Calculated properties

| compound | space group | case | theory | remark | result |
|---|---|---|---|---|---|
| orthorhombic ordered Ge0.125Si0.875 | Amm2 | uniaxial strain ∥ [001]: +1%, transverse dimensions constant | Tersoff (force field) | without LO-TO splitting | highest optical phonon frequency at Γ 521 cm⁻¹ |
| orthorhombic AlBNP | Pmm2 | - | rev-vdW-DF2 | - | V/N 16.2 Å³/atom |